Simulation summary

- monoclinic Sc6SbSe2S3 (space group C2/m): r2SCAN mean Bader basin volume (Sc) 11.3 Å³, mean Bader basin volume (Sb) 34.2 Å³, mean Bader basin volume (Se) 29.5 Å³, mean Bader basin volume (S) 25.5 Å³
- tetragonal AcTaS4 (space group I4_1/amd): r²SCAN+rVV10 mean Bader basin volume (Ac) 24.0 Å³, mean Bader basin volume (Ta) 14.8 Å³, mean Bader basin volume (S) 34.9 Å³